Ru3Co in P-6m2, neutral C interstitial, 36-atom cell by HSE06 (remark: doubtful: the cells may be in different spin or electronic states, so their differences needn't come from the stated change) → density of states within about 0.4 eV of the Fermi level 0.549 states/eV per atom, spin polarisation near the Fermi level -5.27 %, net spin moment of the cell 17.98 μB, largest spin moment on one atom 2.287 μB
monoclinic AgAs$_4$Cu$_7$Sr$_2$ in #9, far configuration by SOGGA11 (remark: doubtful: it includes the strain energy of another functional's geometry) → interaction energy of the pair (negative for attraction) 0.025 eV